Computed values

Zr3N2O3 [No. 63], under uniaxial strain of +0.5% in the [001] direction
functional: GGA-PBEsol
length of lattice vector a: 4.024 Å
unit cell dimension b: 10.58 Å
unit-cell parameter c: 10.63 Å
ρ: 5.131 g/cm3
average nearest-neighbor distance: 2.096 Å
shortest bond length from Zr to its first coordination sphere: 2.075 Å